Calculated properties

mBJ run on ordered Ge₀.₅Si₂.₅N₄ (I4̄, no. 82), Bi_Si defect (site 2 of 2), 1 in 20 finished: net spin moment of the cell = 1 μB, largest spin moment on one atom = 0.172 μB
DFT-LDA run on Sr₂HfSnO₆ (I4/m, no. 87), V_Sr× defect, 30-atom cell finished: net spin moment of the cell = 1.925 μB, largest spin moment on one atom = 0.183 μB
GGA-PBE run on HfZrTi₂O₈ (Pm, no. 6), Hᵢ× defect, 24-atom cell finished: net spin moment of the cell = 1 μB, largest spin moment on one atom = 0.305 μB
DFT-LDA run on ordered Sc₀.₅In₀.₅N (P1̄, no. 2), V_Sc× defect (site 2 of 2), 24-atom cell (remark: doubtful: the moment doesn't fit the electron count, so bands are partly filled on this k-mesh) finished: net spin moment of the cell = 0.781 μB, largest spin moment on one atom = 0.143 μB
DFT-LDA run on ordered Hg₀.₅Cd₀.₅S (Cm, no. 8), V_Hg× defect (site 2 of 3), 36-atom cell (remark: doubtful) finished: net spin moment of the cell = 0.001 μB
r²SCAN run on ordered In₀.₃₇₅Al₀.₆₂₅P (Cm, no. 8), Ge_P defect (site 8 of 8), 1 in 16 (remark: doubtful) finished: net spin moment of the cell = 0.333 μB, largest spin moment on one atom = 0.059 μB
PBE+D3(BJ) run on Zn₄SSeTe₂ (P3m1, trigonal), B at the Zn position (next to 1 S and 3 Te), site fraction 1/16 (remark: doubtful) finished: net spin moment of the cell = 0.437 μB, largest spin moment on one atom = 0.052 μB
PBE+D3(BJ) run on NbMoSe₂Te₂ (P6̄m2, no. 187), vanadium substitutional on Nb, 11.1% V finished: net spin moment of the cell = 1.64 μB, largest spin moment on one atom = 0.987 μB